Cu2ZnSiTeS3 (Cm), T = 300 K
functional: r2SCAN
median mean free path Λ of thermal energy carriers: 140 nm
median vg of heat-carrying phonons: 2.7 km/s
median phonon lifetime (heat-carrying modes): 48 ps